Simulation summary

Formula; Case; Functional; Remark; Distance from the attacked Ge to the leaving Se [Å]; Distance from the attacked Ge to the molecule's N [Å]; Distance from the molecule's N to the transferred H [Å]; Distance from the leaving Se to the transferred H [Å]
amorphous GeSe2; reaction Ge-Se + NH3 → Ge-NH2 + H-Se of one molecule with one Ge-Se bond, at one 2.4 Å bond picked as typical, with the attacked Ge bonded to 4 Se, and the leaving Se to 2 Ge at an angle of 101° to the bond, with the molecule beside it, before it reacts; r²SCAN+rVV10; a learned potential made the glass; 2.44; 2.30; 1.02; 3.26